* MgMnAl [Pmmm]: DFT (PBEsol) density of states within about 0.4 eV of the Fermi level 0.800 states/eV per atom, spin polarisation near the Fermi level -51.62 %, highest zone-centre vibration of the computed cell 389.7 cm⁻¹, largest spin moment on one atom 2.489 μB
* Pt3RuCa2 [R-3m, No. 166]: DFT (PBEsol) density of states within about 0.4 eV of the Fermi level 0.802 states/eV per atom, shear modulus (Hill average) 70.06 GPa, Young's modulus (Hill average) 182.5 GPa, highest zone-centre vibration of the computed cell 237.4 cm⁻¹, Poisson's ratio (Hill average) 0.303, longitudinal speed of sound in a polycrystal 4.582 km/s
* Ga6PtRhLa2 [Amm2, No. 38]: DFT (PBEsol) density of states within about 0.4 eV of the Fermi level 0.524 states/eV per atom, shear modulus (Hill average) 33.53 GPa, Young's modulus (Hill average) 90.17 GPa, highest zone-centre vibration of the computed cell 254.9 cm⁻¹, energy of mixing from LaPtGa3 and LaRhGa3 in the I4mm structure 2.240 meV/atom, Poisson's ratio (Hill average) 0.345
* Nb2Ta3TiC6 [P3m1, No. 156]: hybrid DFT (HSE06) density of states within about 0.4 eV of the Fermi level 0.267 states/eV per atom
* Ni5CuLi2 [I4/mmm, No. 139]: DFT (r2SCAN) density of states within about 0.4 eV of the Fermi level 0.806 states/eV per atom, spin polarisation near the Fermi level -59.50 %, highest zone-centre vibration of the computed cell 481.1 cm⁻¹, largest spin moment on one atom 0.569 μB, energy of mixing from LiCu3 and LiNi3 in the Pm-3m structure 22.91 meV/atom
* Mo2WNbSe8 [Pmm2, No. 25]: rVV10 density of states within about 0.4 eV of the Fermi level 0.371 states/eV per atom, shear modulus (Hill average) 29.13 GPa, Young's modulus (Hill average) 73.13 GPa, Poisson's ratio (Hill average) 0.256
* CdCo2Sc [C2/m, No. 12]: DFT (r2SCAN) density of states within about 0.4 eV of the Fermi level 0.687 states/eV per atom, spin polarisation near the Fermi level -42.01 %, highest zone-centre vibration of the computed cell 250.9 cm⁻¹, largest spin moment on one atom 1.417 μB
* LuWO4 [P2/c], at 5 GPa: HSEsol (remark: doubtful: the run may have ended in a false, metastable or unconverged electronic or spin state) density of states within about 0.4 eV of the Fermi level 0.216 states/eV per atom
* Nb3TaB3C [Cm, No. 8]: hybrid DFT (HSE06) density of states within about 0.4 eV of the Fermi level 0.253 states/eV per atom, highest zone-centre vibration of the computed cell 646.1 cm⁻¹
* 3R-NbS2 [R3m]: r2SCAN+D3(BJ) density of states within about 0.4 eV of the Fermi level 0.701 states/eV per atom, highest zone-centre vibration of the computed cell 392.7 cm⁻¹
* Ag2CuSnS4 [Fmm2]: optB86b-vdW density of states within about 0.4 eV of the Fermi level 0.490 states/eV per atom
* A15 trichromium silicide: BEEF-vdW density of states within about 0.4 eV of the Fermi level 0.734 states/eV per atom
* V4CoTiHf2Ge4 [Amm2, No. 38], at 15 GPa: optB86b-vdW density of states within about 0.4 eV of the Fermi level 0.715 states/eV per atom
* Ru2Mo2V3TiN4 [C2, No. 5]: TPSS density of states within about 0.4 eV of the Fermi level 0.669 states/eV per atom
* Mg4PtAu3Sb4 [P-43m]: DFT (r2SCAN) (remark: doubtful) density of states within about 0.4 eV of the Fermi level 0.170 states/eV per atom
* Zn6Cu2Ag2LuLa [Imm2, No. 44]: DFT (PBEsol) density of states within about 0.4 eV of the Fermi level 0.462 states/eV per atom, shear modulus (Hill average) 41.10 GPa, Young's modulus (Hill average) 108.3 GPa, highest zone-centre vibration of the computed cell 242.3 cm⁻¹, energy of mixing from LaAgCuZn3 and LuAgCuZn3 in the P-6m2 structure 7.173 meV/atom, Poisson's ratio (Hill average) 0.317
* Zr2Hf2SeS4Te3 [Pm, No. 6]: HSE06+D3(BJ) density of states within about 0.4 eV of the Fermi level 0.115 states/eV per atom
* InAl2Y6Mg3 [Immm, No. 71], [010]–[001] shear strain: +3%: DFT (r2SCAN) density of states within about 0.4 eV of the Fermi level 0.577 states/eV per atom, energy relative to the unstrained cell 4.437 meV/atom, shear stress 1.854 GPa
* La2SnGe [Pm]: HISS density of states within about 0.4 eV of the Fermi level 0.563 states/eV per atom, energy of mixing from LaSn and LaGe in the Cmcm structure 21.20 meV/atom
* Zr2HfC2 [C2/m, No. 12]: DFT (PBEsol) (remark: doubtful: it relaxed to a cell whose proportions differ from the given one's by over 8%) density of states within about 0.4 eV of the Fermi level 0.440 states/eV per atom
* ZrHf2Te4SSe [Cm, No. 8]: r2SCAN+D3(BJ) density of states within about 0.4 eV of the Fermi level 0.192 states/eV per atom, energy of mixing from Hf2ZrS5Se and Hf2ZrTe5Se in the Cm structure 10.37 meV/atom
* Mo2ZrWS8 [P-6m2, No. 187]: r2SCAN+D3(BJ) density of states within about 0.4 eV of the Fermi level 0.135 states/eV per atom
* SnAuPd2Ag2 [P1, No. 1]: r2SCAN+SOC density of states within about 0.4 eV of the Fermi level 0.317 states/eV per atom, energy of mixing from Ag4AuSn and Pd4AuSn in the C2 structure -31.44 meV/atom
* W2NbTaB2 [Pm, No. 6]: hybrid DFT (HSE06) density of states within about 0.4 eV of the Fermi level 0.270 states/eV per atom
* La6InAgZn4 [I4/mmm]: DFT (PBEsol) density of states within about 0.4 eV of the Fermi level 0.960 states/eV per atom
* iron monosilicide (FeSi) [Pm-3m, No. 221]: hybrid DFT (HSE06) density of states within about 0.4 eV of the Fermi level 0.061 states/eV per atom
* ZrTiSe6 [Pm]: DFT (LDA) density of states within about 0.4 eV of the Fermi level 0.249 states/eV per atom
* Zr3Hf5O4 [Cm, No. 8]: DFT (PBEsol) density of states within about 0.4 eV of the Fermi level 0.424 states/eV per atom, shear modulus (Hill average) 110.5 GPa, Young's modulus (Hill average) 274.4 GPa, highest zone-centre vibration of the computed cell 456.6 cm⁻¹, energy of mixing from Zr2O and Hf2O in the Pnnm structure 1.866 meV/atom, Poisson's ratio (Hill average) 0.242
* Ca2La4Sn2CN [I4/mmm]: hybrid DFT (HSE06) density of states within about 0.4 eV of the Fermi level 0.262 states/eV per atom, shear modulus (Hill average) 49.69 GPa, Young's modulus (Hill average) 119.5 GPa, highest zone-centre vibration of the computed cell 411.1 cm⁻¹, Poisson's ratio (Hill average) 0.203, longitudinal speed of sound in a polycrystal 4.864 km/s
* Ag4Sr2Ba2SbAs3 [Cm, No. 8]: AM05 density of states within about 0.4 eV of the Fermi level 0.065 states/eV per atom
* Pt2Co5NiGe4 [Fmm2]: hybrid DFT (HSE06) (remark: doubtful: the cell isn't fully relaxed) density of states within about 0.4 eV of the Fermi level 0.292 states/eV per atom, spin polarisation near the Fermi level -2.06 %, largest spin moment on one atom 1.948 μB
* GaAl5Mg2Ba2 [C222, No. 21]: hybrid DFT (HSE06) density of states within about 0.4 eV of the Fermi level 0.300 states/eV per atom, highest zone-centre vibration of the computed cell 329.6 cm⁻¹, energy of mixing from BaMgGa3 and BaMgAl3 in the I-4m2 structure 14.18 meV/atom